When NaAuTe2O8 (C2/m) is calculated with DFT-r2SCAN, the volume is 14.1 Å³/atom.
We ran DFT-r2SCAN on PtZr2 (Fd-3m, cubic) and found that its volume is 20.8 Å³/atom.
We ran DFT-r2SCAN on O4Ta3 (P-1, triclinic) and found that its volume is 12.9 Å³/atom.
We ran r²SCAN+rVV10 on LuMoBO6 (P21) and found that its volume is 11.1 Å³/atom.